According to PBEsol, Mo₄ZnInC₂ (P6̄m2) has a density of states within about 0.2 eV of the Fermi level of 0.564 states/eV per atom, a shear modulus (Hill average) of 103.2 GPa, a Young's modulus (Hill average) of 262.8 GPa, an elastic constant C11 of 326.6 GPa, an elastic constant C12 of 97.81 GPa and an elastic constant C13 of 149.6 GPa. According to PBEsol+D3, MgAs₂P₂ (P2₁/c) has a volume of 20.9 Å³ per atom. At the BEEF-vdW level, Au2HgSiSSe3 (Cm) shows a volume of 27.5 Å³ per atom. At the r2SCAN level, LiGeP (R3m) shows an energy of formation of -0.38 eV per atom. According to PBEsol, Sc2Rh6B (Fm-3m) (remark: without LO-TO splitting) has a top optical phonon of 630 cm⁻¹. At the PBEsol level, Pd₂Si₃ (P6₃/mmc) shows a bulk modulus of 153 GPa. According to HSE06, MgYIr2Ga2 (P-3m1) (+2% biaxial strain in the (0001) plane) has a calculated band gap of 0.00 eV. At the optPBE-vdW level, HfSi₂GeO₈ (Cmm2) shows a volume of 9.6 Å³ per atom. At the rVV10 level, Mn2AlPd9 (P-3m1) shows a net moment of 0.71 μB per atom. According to r2SCAN, LaY₂Cd (Pmm2) has an energy of formation of -0.11 eV per atom. At the PBEsol level, TiNbNi2Zn2 (P-3m1) shows a density of states within about 0.2 eV of the Fermi level of 0.430 states/eV per atom, a shear modulus (Hill average) of 78.44 GPa, a Young's modulus (Hill average) of 204.2 GPa, an elastic constant C11 of 307.3 GPa, an elastic constant C12 of 127.5 GPa and an elastic constant C13 of 89.82 GPa. At the r²SCAN+rVV10 level, Sc3AlGeO8 (Cm) shows an energy of formation of -3.20 eV per atom. At the PBEsol level, Cs₄AuCuAs₂ (C2/m) shows a volume of 33.9 Å³ per atom. According to HSE06+D3, InSe (C2/m) has a lowest optical phonon at the zone centre (negative if imaginary) of 66.46 cm⁻¹. According to MS1, Ag₂HgSiS₄ (I4̄2m) has an energy of formation of -0.31 eV per atom. At the vdW-DF-C09 level, SrCa3O4 (Pm-3m) (+2% biaxial strain in the (001) plane) shows an energy relative to the unstrained cell of 8.343 meV/atom and a mean in-plane stress, positive in tension of 4.444 GPa. At the r2SCAN level, SrBO₃ (P1) (with the lattice vectors of BaBO₃) shows a calculated band gap of 4.10 eV. At the PBEsol level, La3AlC (Pm-3m) (remark: without LO-TO splitting) shows a top optical phonon of 138 cm⁻¹. According to HSE12s, Y₄AsS₃ (I4/mmm) (with the lattice vectors of Y₄SbS₃) has a calculated band gap of 0.00 eV. At the PBEsol level, AlNbO₄ (Cmmm) shows an energy of formation of -2.89 eV per atom. According to vdW-DF3-opt1, Sr₂HfO₄ (Pbam) (biaxial ε_∥ = +3%, (001) plane) has an energy relative to the unstrained cell of 19.27 meV/atom and a mean in-plane stress, positive in tension of 6.856 GPa. According to PBEsol, ordered Rb₀.₈K₀.₂H (R3̄m) (with the lattice vectors of Cs₄KH₅) has a lowest optical phonon at the zone centre (negative if imaginary) of 27.14 cm⁻¹, a mean electronic relative permittivity of 2.832, a long-wavelength refractive index (mean over directions) of 1.683 and a birefringence (extraordinary less ordinary index) of 0.002. At the rSCAN level, Ta₄AlSi (I422) shows an energy of formation of -0.41 eV per atom. According to r²SCAN+D3(BJ), Zr2SnPtSe8 (P3m1) (+3% biaxial strain in the (0001) plane) has a lowest optical phonon at the zone centre (negative if imaginary) of 16.66 cm⁻¹.